First-principles data

LaNiIrSn₂ intermetallic [No. 129] was studied in DFT-r2SCAN, where its permittivity at 633 nm (ε1) equals 1.2 and its permittivity at 633 nm (ε2) equals 19.
MgAg₄Sn intermetallic [No. 12] was studied in DFT-r2SCAN, where its permittivity at 633 nm (ε1) equals -22 and its permittivity at 633 nm (ε2) equals 18.
Within DFT-r2SCAN, Ba₃Pt₂Sn₄ intermetallic [No. 12] is found to have a permittivity at 633 nm (ε1) of -0.87 and a permittivity at 633 nm (ε2) of 9.5.
Within DFT-r2SCAN, VIr7 [Fm-3m] is found to have a permittivity at 633 nm (ε1) of -16 and a permittivity at 633 nm (ε2) of 43.